Computed values

When tetragonal PbSrBr4 (space group No. 123) is calculated with PBEsol, the elastic tensor component C44 is 5.80 GPa, the highest Gamma-point phonon wavenumber of the calculated cell is 130.8 cm^-1, the Poisson's ratio from the Hill-averaged bulk and shear moduli is 0.359, the speed of sound (longitudinal, polycrystalline) is 3.036 km/s, the polycrystalline transverse sound velocity is 1.425 km/s and the elastic Debye temperature θD is 150.0 K. We ran MACE-MPA-0 (machine-learned potential) on AlV3O6 (space group R3) (remark: not the ground state) and found that its elastic tensor component C44 is 64.39 GPa, its Poisson's ratio from the Hill-averaged bulk and shear moduli is 0.346, its speed of sound (longitudinal, polycrystalline) is 7.896 km/s, its polycrystalline transverse sound velocity is 3.833 km/s and its elastic Debye temperature θD is 592.4 K. When cubic ZnLu2Mg (space group No. 225) is calculated with HSE06, the elastic tensor component C44 is 52.99 GPa, the Poisson's ratio from the Hill-averaged bulk and shear moduli is 0.235, the speed of sound (longitudinal, polycrystalline) is 3.603 km/s, the polycrystalline transverse sound velocity is 2.121 km/s and the elastic Debye temperature θD is 243.6 K. When B2 GaCo is calculated with r²SCAN, the elastic tensor component C44 is 124.7 GPa, the Poisson's ratio from the Hill-averaged bulk and shear moduli is 0.319, the speed of sound (longitudinal, polycrystalline) is 5.795 km/s, the polycrystalline transverse sound velocity is 2.988 km/s and the elastic Debye temperature θD is 441.3 K. When Fe2CoMn2Ni (space group P4mm) is calculated with MACE-MPA-0 (machine-learned potential), the elastic tensor component C44 is 142.6 GPa, the Poisson's ratio from the Hill-averaged bulk and shear moduli is 0.240, the speed of sound (longitudinal, polycrystalline) is 5.946 km/s, the polycrystalline transverse sound velocity is 3.479 km/s and the elastic Debye temperature θD is 517.5 K. When ZrNbC (space group P-62m) is calculated with PET-OMat-S (machine-learned potential), the elastic tensor component C44 is 112.3 GPa, the Poisson's ratio from the Hill-averaged bulk and shear moduli is 0.309, the speed of sound (longitudinal, polycrystalline) is 6.376 km/s, the polycrystalline transverse sound velocity is 3.350 km/s and the elastic Debye temperature θD is 458.5 K. When rhombohedral MnTi3Mo2 (space group No. 166) is calculated with HSEsol, the elastic tensor component C44 is 84.83 GPa, the Poisson's ratio from the Hill-averaged bulk and shear moduli is 0.298, the speed of sound (longitudinal, polycrystalline) is 6.471 km/s, the polycrystalline transverse sound velocity is 3.473 km/s and the elastic Debye temperature θD is 471.1 K. When hexagonal InHf4C2As (space group No. 187) is calculated with MACE-MPA-0 (machine-learned potential), the elastic tensor component C44 is 97.38 GPa, the Poisson's ratio from the Hill-averaged bulk and shear moduli is 0.256, the speed of sound (longitudinal, polycrystalline) is 4.764 km/s, the polycrystalline transverse sound velocity is 2.727 km/s and the elastic Debye temperature θD is 352.0 K.